Calculated properties

According to DFT-HSE06, PbGeS$_{2}$ (#26) has a calculated lowest direct bandgap of 1.81 eV.
At the Meep, on r2SCAN with the gap of HSE06 level, rhombohedral double perovskite Ba$_{2}$BiSbO$_{6}$ shows a polarization contrast ratio of the wire grid at a wavelength of 193 nm of 21.8 dB and a TM transmittance of the wire grid at 193 nm of 36 %.